According to r²SCAN, L1₂-ordered AgPt<sub>3</sub> has a real part of the dielectric function at 633 nm of -19 and an ε<sub>2</sub> at 633 nm of 19. At the r²SCAN level, YCo2GeP [I4mm] shows a real part of the dielectric function at 633 nm of 3.5 and an ε<sub>2</sub> at 633 nm of 12. According to r²SCAN, Cu<sub>3</sub>IrZr<sub>4</sub> [No. 166] has a real part of the dielectric function at 633 nm of -6.7 and an ε<sub>2</sub> at 633 nm of 14. At the r²SCAN level, Ta4Nb5Mo [P4/mmm] shows a real part of the dielectric function at 633 nm of -1.3 and an ε<sub>2</sub> at 633 nm of 17. According to r²SCAN, Ca<sub>2</sub>In<sub>3</sub>MgZn<sub>4</sub> [No. 115] has a real part of the dielectric function at 633 nm of 0.46 and an ε<sub>2</sub> at 633 nm of 21. At the r²SCAN level, PPdSr [No. 187] shows a real part of the dielectric function at 633 nm of 0.80 and an ε<sub>2</sub> at 633 nm of 8.0. At the r²SCAN level, AuSc<sub>2</sub>Zn<sub>3</sub> [No. 69] shows a real part of the dielectric function at 633 nm of -6.3 and an ε<sub>2</sub> at 633 nm of 14. According to r²SCAN, AlCu<sub>4</sub>Si<sub>3</sub>Sr<sub>2</sub> [No. 115] has a real part of the dielectric function at 633 nm of -4.2 and an ε<sub>2</sub> at 633 nm of 12.